Computed values

Task: estimate the RPBE//r²SCAN+rVV10 result for the reaction O-SiH2I* + O3 → O-SiHI(OOOH)* (oxidant's insertion; following O-H* + SiH2I2 → O-SiH2I* + HI; the grafted Si is bonded to one O of the surface) on α-cristobalite SiO2(101) with 4.9 single silanols per nm² (1.63 nm² cell) (remark: not checked against measurements).
Answer: binding energy before reaction (negative if bound) 0.06 eV and E(product) − E(separated reactants) -2.92 eV

Task: estimate the rev-vdW-DF2//r²SCAN+rVV10 result for the etch step (*Si)SiH2F + HCl(g) → *SiH + SiH2ClF(g) (HCl breaking the last Si-Si back bond) on Si(111) terminated with one H per outermost Si atom (cell area 1.15 nm²) (remark: not checked against measurements).
Answer: initial-state adsorption energy E_ads (negative values indicate binding) -0.21 eV, reaction energy at infinite separation of both reactants and products -0.73 eV, reaction energy from the separated reactants to the adsorbed products, before desorption -0.91 eV and ΔE_des of the gaseous product 0.18 eV